Calculated properties

At the r2SCAN level, Yb3Si5 (P-62m, no. 189) shows a shear modulus of 51 GPa and an E of 114 GPa.
At the PBE level, Cr3HC2O2 (P-6m2) shows a shear modulus of 109 GPa and an E of 282 GPa.
At the PBE level, calcium boride (Pm-3m, no. 221) shows a shear modulus of 85 GPa and an E of 214 GPa. Measurements on CaB6 (Pm-3m) find a Young's modulus of 452 GPa (CaB6 type).
At the r2SCAN level, Ni3Be2Zn3 (P4/mmm) shows a shear modulus of 65 GPa and an E of 168 GPa.
According to r2SCAN, CaGd2InN (P4/mmm) has a shear modulus of 59.8 GPa and an E of 142 GPa.
According to r2SCAN+rVV10, YInTe2 (R-3m) has a shear modulus of 22.1 GPa and an E of 54 GPa.
According to r2SCAN, Zr2V3Os (P63/mmc, no. 194) has a shear modulus of 62 GPa and an E of 167 GPa.
According to r2SCAN+rVV10, TlC4Cl (P1, no. 1) has a shear modulus of 43 GPa and an E of 106 GPa.
At the PBE level, Lu2Pd4ZnSn (I41/amd, no. 141) shows a shear modulus of 21.7 GPa and an E of 61 GPa.
At the PBE level, Y7Rh3 (P63mc, no. 186) shows a shear modulus of 21 GPa and an E of 57 GPa.
At the r2SCAN+rVV10 level, arsenic(V) fluoride (I4, no. 79) shows a shear modulus of 11 GPa and an E of 27 GPa.
At the r2SCAN level, Li2Be3GeN4 (R3m) shows a shear modulus of 61 GPa and an E of 159 GPa.
At the r2SCAN level, half-Heusler lithium zinc nitride shows a shear modulus of 95.2 GPa and an E of 229 GPa.
At the r2SCAN level, Ti2Ag3 (I4/mmm, no. 139) (non-spin-polarized) shows a shear modulus of 41 GPa and an E of 110 GPa.
At the PBE level, B11 TiCu shows a shear modulus of 62 GPa and an E of 161 GPa. In experiments on TiCu (amorphous), the Young's modulus is 96.7 GPa (293 K).
According to r2SCAN, YbMg2B6 (P6/mmm) has a shear modulus of 119.1 GPa and an E of 282 GPa.